Calculated properties

Task: estimate the DFT-r2SCAN result for ScNbNi2Sn2 (space group R3m).
Answer: highest LO frequency of the IR-active modes 280 cm-1